Crystal & Symmetry & Functional & Remark & Energy of formation [eV per atom] & measured \\
\hline
Hg$_{8}$Te$_{3}$Se$_{5}$ & Cm, monoclinic & DFT-LDA & doubtful: it includes the strain energy of another functional's geometry & -0.07 & - \\
Cs2TeI6 & Fm-3m & PET-MAD-S 1.6 (machine-learned potential) & - & -1.12 & - \\
ScPd$_{2}$Al$_{3}$ & P6/mmm, hexagonal & r²SCAN & - & -0.82 & - \\
HfMoSeTe$_{3}$ & P$\bar{6}$m2, hexagonal & PET-OMAD-S (machine-learned potential) & doubtful: it includes the strain energy of another functional's geometry & -0.58 & - \\
Hf3AlN2 & Immm & revTPSS & doubtful: it includes the strain energy of another functional's geometry & -0.90 & - \\
B$_{6}$P & R$\bar{3}$m, rhombohedral & r²SCAN & - & -0.33 & formation enthalpy = -129.7 kJ/mol (298 K, from white phosphorus; uncertainty up to 25 kcal/mol; assumed Debye temperature used, vapour equilibrium) \\
BaLaO & P4/nmm, tetragonal & MS-B86bl & doubtful: it includes the strain energy of another functional's geometry & -1.82 & - \\
Nb$_{4}$RuCo$_{4}$Ni & P4/mmm, tetragonal & DFT-LDA & doubtful: it includes the strain energy of another functional's geometry & -0.08 & - \\
CdTiWO$_{6}$ & P$\bar{3}$1c, trigonal & r²SCAN & - & -2.47 & - \\
Na$_{5}$CuAs$_{2}$ & R$\bar{3}$m, rhombohedral & HSE & - & -0.44 & - \\
Cr$_{2}$Fe & Cmcm, orthorhombic & GGA-PBEsol & - & 0.10 & - \\
V$_{2}$CoIn & Immm, orthorhombic & r²SCAN & - & 0.10 & - \\
HfNiCuAl & P$\bar{3}$m1, trigonal & GGA-PBEsol & - & -0.51 & - \\
Sc$_{6}$PBi$_{5}$ & C2/m, monoclinic & BEEF-vdW & doubtful: it includes the strain energy of another functional's geometry & -0.72 & - \\
Sc$_{2}$Ir & I4/mcm, tetragonal & vdW-DF2 & doubtful: it includes the strain energy of another functional's geometry & -0.86 & - \\
HgIn$_{4}$Sb$_{4}$S & R3m, rhombohedral & r²SCAN & - & -0.24 & - \\